Computed values

Compound; Method; Remark; Result
SiGe(110)–HfPd₃ interface; r2SCAN with HSE06 band edges; this method failed its lab check; "E_c − E_F at the interface 0.53 eV; E_F − E_v at the interface 0.50 eV"
a-Zr₀.₈Si₀.₂O₁.₇₁N₀.₁₉ deposited on 4H-SiC; r2SCAN with hybrid band edges; a learned potential made the glass; barrier height for holes going from the semiconductor to the insulator 1.66 eV
RuAl(110) (Pm-3m) deposited on ZrSiO₄(100) (I4₁/amd); r2SCAN+rVV10; -; "smallest cross-interface atomic separation 1.85 Å; interface dipole potential step ΔV 0.36 eV"
ZrGe(010) (Pnma) contact on MgPdF₆(01-12) (R-3); r2SCAN+rVV10 with HSE06 band edges; this method failed a lab check: a barrier's change between two metals on one substrate; "E_c − E_F at the interface 1.16 eV; E_F − E_v at the interface 3.08 eV"
Cu₂MgSiSe₄(010) (Pmn2₁) deposited on ZnS(10-10) (P6₃mc) [4H polytype]; r2SCAN+rVV10; -; "ideal work of separation (W_sep) 0.51 J/m^2; smallest cross-interface atomic separation 2.27 Å; interface dipole potential step ΔV -0.24 eV"
PbTi0.25Ge0.75O3/K0.5Ag0.5SbO3 on PbTi0.25Ge0.75O3(001); a dielectric-dependent hybrid + SOC; this method failed a lab check: barrier for electrons; barrier height for electrons going from the first layer to the second layer -1.991 eV
MnIr(112) (P4/mmm) deposited on CoSi₂(110) (Fm-3m); r2SCAN+rVV10; -; "ideal work of separation (W_sep) 4.20 J/m^2; smallest cross-interface atomic separation 2.36 Å; work function difference (film minus the substrate) -0.69 eV"
Si(111)–PdSi interface, with interfacial O; r2SCAN meta-GGA; -; energy per unit interface area -0.48 J/m^2
Ru₃Ag/a-Al₂O₃; r2SCAN meta-GGA; a learned potential made the glass; "work function of the separated electrode 4.191 eV; work of separation W_sep without relaxation 0.963 J/m^2"
vertical PdSe₂/WSSe heterostructure of monolayers; r2SCAN+rVV10 with HSE06 band edges; this method failed a lab check: barrier for holes; barrier height for holes going from the bottom layer to the top layer 0.706 eV
Al(111) (Fm-3m) deposited on Nb₃Te(111) (Pm-3n); r2SCAN+rVV10; -; "ideal work of separation (W_sep) 3.21 J/m^2; smallest cross-interface atomic separation 2.71 Å; work function difference (film minus the substrate) 0.47 eV"
crystalline Zr₃Mg/a-Al₂O₃; r2SCAN meta-GGA; a learned potential made the glass; "work function of the separated electrode 3.854 eV; work of separation W_sep without relaxation 3.407 J/m^2"
P63/mmc Zr2InN(0001) on Imma MgB7(001); r2SCAN+rVV10 with HSE06 band edges; this method failed a lab check: a barrier's change between two metals on one substrate; "E_c − E_F at the interface 0.62 eV; E_F − E_v at the interface 1.53 eV"
Fm-3m CaF2(110) on Fm-3m Ir(110); r2SCAN+rVV10; "an idealized interface; this method failed its lab check"; "inverse interface capacitance (electronic and ionic response) 0.1 m²/F; relaxed-ion EOT penalty 0.0 Å"
Co₂MnSn(110) (Fm-3m) deposited on Zn₂SnO₄(010) (Imma) [spinel (110)]; r2SCAN+rVV10; this method failed a lab check: work of separation; ideal work of separation (W_sep) 2.15 J/m^2
V₃Mo/a-ZrO₂; r2SCAN meta-GGA; "a learned potential made the glass; this method failed a lab check: effective work function on HfO₂"; eWF 3.961 eV